DFT results

Calculations on Sn substituting for Sb (site 2 of 2) in Sc5Sb4Bi [Immm] (25% Sn) with DFT-LDA yield a DOS within ~0.4 eV of EF of 0.370 states/eV per atom. Calculations on the (1 0 0) face of MgAg3ZnGa [P21/m] (t_film = 14.8 Å) with r2SCAN-L (remark: doubtful) yield a DOS within ~0.2 eV of EF of 0.365 states/eV per atom.